Calculated properties

Q: What does r2SCAN give for Mg2Ti4CN in P-3m1?
A: The electronic DOS in a window of about ±0.2 eV centered on the Fermi energy is 0.606 states/eV per atom.

Task: estimate the r2SCAN result for TaW2S4Se2 in P3m1 (+2.25% biaxial strain in the (0001) plane).
Answer: electronic DOS in a window of about ±0.2 eV centered on the Fermi energy 0.270 states/eV per atom

Task: estimate the HSE06 result for CoNiP in P4/nmm, no. 129 (-3% biaxial strain in the (100) plane) (remark: doubtful: the average over energy may be far from the value at the Fermi level itself, and can even change the other way).
Answer: electronic DOS in a window of about ±0.2 eV centered on the Fermi energy 0.074 states/eV per atom

Q: What does LDA give for Co3Ni4 in C2/m, no. 12?
A: The electronic DOS in a window of about ±0.2 eV centered on the Fermi energy is 1.159 states/eV per atom, the degree of spin polarisation around EF is -71.42 % and the maximum atom-resolved spin moment is 1.598 μ_B.